## adsorbate-free MgO(100), one impact of a neutral 5 eV H atom, incident along the normal, on a line that passes 1.09 Å from O at the top and 1.11 Å from Mg at the top, slab at 0 K, at the moment of the greatest force on the projectile
r²SCAN results
remark: not checked against measurements; one trajectory, not a mean
system potential energy measured from that of the unperturbed target and the free projectile: 3.20 eV

## β-Si3N4 in P63/m, Pd on Si's site, charge 0, spin 1, about C1 symmetry, nucleus: N with 2 Si at 1.69 Å and 1 Pd at 1.95 Å, 1.95 Å from the atom with the most spin
HSE results
remark: the ground state is unsure
¹⁴N isotropic hyperfine coupling constant: 5.94 MHz
axial part b of the ¹⁴N hyperfine interaction (A∥ = a<sub>iso</sub> + 2b): 5.14 MHz
spin-up minus spin-down electron count in the atom's Voronoi cell: 0.184 electrons
integrated s spin density inside the atomic PAW sphere: 0.006 electrons
local p-channel spin population (PAW-sphere projection): 0.122 electrons